DFT results

CaNbF6 (C2/m) by r²SCAN => depth of the other spin channel's band edge below the valence band maximum 5.49 eV, absolute difference between majority- and minority-spin CBM energies 0.45 eV